According to vdW-DF3-opt2, CsTa₂RuTe₃ [P2₁/m, No. 11] has a net moment of 0.00 μB per atom.